Simulation summary

formula  system  method  F-H distance (bond that the reaction breaks) [Å]  F-H Mayer bond order (bond that the reaction breaks)  Pt-F distance (bond that the reaction forms) [Å]  Pt-F Mayer bond order (bond that the reaction forms)  Pt-H distance (bond that the reaction forms) [Å]  Pt-H Mayer bond order (bond that the reaction forms)
reactant complex for gas-phase oxidative addition of HF to PtCl2(CO)2 to give PtHCl2F(CO)2  singlet  ωB97X-D3(BJ)  0.94  0.91  3.45  0.04  3.05  0.00